First-principles data

Li₃MoO₃F₃ in R3, rhombohedral, -2% biaxial strain in the (0001) plane by DFT-HSE06 → theoretical E_g (direct) 5.765 eV
AlNbO4 in Cmmm by DFT (LDA) → orientationally averaged effective hole mass (harmonic average) 1.636 m_0
tin sesquiselenide in R3̄m, rhombohedral by optB88-vdW → wavenumber of the lowest-lying optical phonon at the Brillouin zone centre (negative if imaginary) 44.31 cm-1
BeCu2SiTe4 in I-4 by DFT-PBEsol (remark: without LO-TO splitting) → top zone-centre optical mode 456 cm-1
Zr₂N₂Se in P6₃/mmc, hexagonal, at 12 GPa by DFT (LDA) → theoretical band gap 0.27 eV
ScInGaAl in Pmmm, orthorhombic by DFT-HSE06 → wavenumber of the lowest-lying optical phonon at the Brillouin zone centre (negative if imaginary) 108.0 cm-1
BaScAgS₂Se in Cmcm, orthorhombic by DFT-PBEsol → formation enthalpy -1.52 eV per atom
ZnGa2STeSe2 in P1 by PET-OMat-S (machine-learned potential) → isotropic shear modulus μ (Hill approximation) 23.21 GPa, Hill Young's modulus E_H 57.29 GPa, highest Γ-point phonon frequency of the simulation cell 302.5 cm-1, mixing enthalpy with respect to P1 ZnGa₂SSe₃ and P1 ZnGa₂STe₃ 6.708 meV atom⁻¹, Poisson's ratio (Voigt–Reuss–Hill average) 0.234, polycrystalline longitudinal elastic wave velocity v_l 3.739 km/s